Calculated properties

At the DD-r2SCANH level, a Bi substitutional on Se (site 1 of 2) in beryllium cadmium selenide BeCdSe2 in Pna21, orthorhombic (1 out of 16) (remark: doubtful) shows a computed widest gap near the Fermi level of 1.166 eV.

At the PBEsol level, a (100)-oriented surface of LaPt2Zn2 intermetallic in I4/mmm, tetragonal (film thickness 8.0 Å) (remark: doubtful) shows a density of states within about 0.2 eV of the Fermi level of 0.466 states/eV per atom.

According to HSE06, barium molybdate in P21/m, monoclinic has a computed smallest direct gap of 5.850 eV. Experiment gives BaMoO4 (scheelite, I41/a) an optical gap of 4.5 eV (powder, ball-milled 5 h at 500 rpm, crystallite size 24 nm, UV-Vis absorption).

According to PET-MAD-S 1.6 (machine-learned potential), the scandium niobium germanide ScNbGe in I4/mmm, tetragonal has a formation energy of -0.73 eV/atom.

At the r²SCAN level, a (11-20)-oriented surface of ScPt4Al3 intermetallic in R-3m, rhombohedral (film thickness 4.3 Å) shows a mean distance to the nearest neighbour of 2.511 Å, a distance between the film's outermost nuclei of 2.449 Å and a shortest distance between two atoms of 2.458 Å.

According to r²SCAN, a Co substitutional on Ni in Ru2NiCuAl4 intermetallic in Cm, monoclinic (1 out of 4) has a substitution energy of 0.36 eV.

According to r2SCAN+SOC, a GeSi3C(11-20) slab in R-3m, rhombohedral (film thickness 7.2 Å) (remark: doubtful: it includes the strain energy of another functional's geometry) has a surface energy of 1.16 J/m2.

At the PET-OMAD-S (machine-learned potential) level, a (100)-oriented surface of barium zinc silicide BaZn2Si2 in I4/mmm, tetragonal (film thickness 6.7 Å) shows a surface energy of 0.84 J/m2.

At the OFR2 level, a Si substitutional on C in Zr3CN2 in P-6m2, hexagonal (1 out of 6) shows a density of states within about 0.4 eV of the Fermi level of 0.280 states/eV per atom.

At the r2SCAN+rVV10 level, CrI3 in R-3 shows a net magnetic moment of 0.75 μB/atom. Experimentally, it has a saturation moment per atom of 0.775 μB (BiI3 type).

At the HSE06 level, a Ga substitutional on In (site 2 of 3) in Pt3In2 intermetallic in P63/mmc, hexagonal (1 out of 16) shows a density of states within about 0.4 eV of the Fermi level of 0.153 states/eV per atom.

According to DD-RSH-CAM, ScInGe2O7 in C2 has a computed widest gap near the Fermi level of 6.521 eV and a computed gap between filled and empty levels of 6.521 eV.

At the HISS level, a Cd substitutional on In (site 2 of 4) in In4Au3SnBi intermetallic in P3m1, trigonal (1 out of 16) shows a density of states within about 0.4 eV of the Fermi level of 0.299 states/eV per atom.

According to PBEsol, a (001)-oriented surface of niobium chromium nitride Nb4CrN5 in I4/m, tetragonal (film thickness 4.3 Å) has a density of states within about 0.2 eV of the Fermi level of 0.369 states/eV per atom, a spin polarisation near the Fermi level of -17.24 % and a largest spin moment on one atom of 2.356 μB.

At the MACE-MPA-0 (machine-learned potential) level, a neutral O vacancy (next to 2 Cu and 1 Hf) in CuInHfO4 in Pmc21 (28-atom cell, from the pure elements) shows a formation energy of 3.36 eV.

At the r²SCAN level, an Al substitutional on In in rock-salt indium monotelluride (1 out of 16) shows a density of states within about 0.4 eV of the Fermi level of 0.426 states/eV per atom.